* SrCd2Ge2(1 0 3) surface [No. 139]: RPBE H adsorption energy (RPBE) 0.21 eV
* BiPdS(1 0 0) surface [No. 198]: RPBE H adsorption energy (RPBE) 0.17 eV
* Ni5O6(1 0 -1) surface [No. 12]: RPBE H adsorption energy (RPBE) -0.69 eV
* ZrTaSb [I4/mmm], (100) surface, slab: large: RPBE H adsorption energy (RPBE) -1.103 eV